Calculated properties

CsI2Tl (space group P-3m1) | revPBE+SOC | theoretical min. direct gap 2.881 eV